DFT results

formula  symmetry  case  theory  calculated HOMO-LUMO gap [eV]
Al$_6$P$_2$As$_3$Sb  P3m1  Se$_{\mathrm{As}}$ center (site 3 of 3), 1 in 12  DFT-PBEsol  0.000